First-principles data

crystal, space group, case, functional, remark, result
MAB phase manganese aluminum boride, "Cmmm, No. 65", -, r2SCAN + spin-orbit coupling, -, μ_orb of Mn (spins ∥ b) 0.008 μ_B; m_orb(Mn) for M ∥ a 0.009 μ_B
BaZn2Si2O7, "Cmcm, No. 63", "Ba_Zn center, at the defect's most favorable μ limit", r2SCAN with HSE06 band edges, -, ΔH_f (E_F = E_VBM + E_g/2) 2.14 eV
Ba3Hf2O7, I4/mmm, "Nb on Hf's site, in the growth that favours it most", r2SCAN with HSE06 band edges, further charges may be stable, "formation energy (charge +1, Fermi level at VBM) -3.73 eV; formation energy (charge 0, Fermi level at VBM) 0.35 eV; formation energy (charge -1, Fermi level at VBM) 5.00 eV; formation energy (charge -2, Fermi level at VBM) 9.91 eV"
FeRuIr4, "Cmc21, No. 36", -, r²SCAN, -, EFG asymmetry (Fe) 0.37; EFG asymmetry (Ru) 0.17; highest ν_NQR(Ru) 5.78 MHz
RbBaFeH6, "F-43m, No. 216", -, r²SCAN, -, onset of opposite-spin states below the top of the valence band 0.78 eV; absolute difference between majority- and minority-spin CBM energies 0.27 eV
MnNiIr2, "P4/mmm, No. 123", Mössbauer signal from 193Ir nuclei, r²SCAN, -, Mössbauer quadrupole splitting of iridium 1.36 mm/s; main component V_zz of the EFG tensor at Ir 8.80 ×10²¹ V/m²; EFG asymmetry (Ir) 0.07
SrCaCu2F8, "I-4, No. 82", -, r²SCAN, -, rms vibrational amplitude of strontium in the c direction at 298 K 0.097 angstrom; rms displacement of Sr perpendicular to c at 298 K 0.094 angstrom; rms vibrational amplitude of calcium in the c direction at 298 K 0.099 angstrom; rms displacement of Ca perpendicular to c at 298 K 0.093 angstrom; rms vibrational amplitude of copper in the c direction at 298 K 0.143 angstrom; rms displacement of Cu perpendicular to c at 298 K 0.090 angstrom
ordered Na0.5Li2.5Sn2, "R3m, No. 160", conduction electrons, HSE06 + spin-orbit coupling, -, (S²σ/τ)_max at T = 900 K 7.0 ×10¹⁰ W/(m K² s)
F-43m CuI(110) on P3221 SiO2(01-11), -, -, r2SCAN+rVV10, -, work of separation W_sep 0.14 J/m2; shortest interatomic distance across the interface 3.36 angstrom; interface dipole Δ 0.01 eV
zircon (ZrSiO4), -, "Zr_Si center, at the defect's most favorable μ limit", r2SCAN with HSE06 band edges, -, "formation energy (charge +4, Fermi level at VBM) 0.68 eV; formation energy (charge +3, Fermi level at VBM) 0.53 eV"
Na14Mg2Te9, "P-3, No. 147", "Mg_i center, at the defect's most favorable μ limit", r2SCAN+rVV10 with HSE06 band edges, -, "formation energy (charge +2, Fermi level at VBM) -3.28 eV"
BaSrCa2Rh, P4/mmm, -, r²SCAN, -, main component V_zz of the EFG tensor at Ba -1.24 ×10²¹ V/m²; modulus of the barium nuclear quadrupole coupling e²Qq/h 7.07 MHz; highest ν_NQR(Ba) 3.53 MHz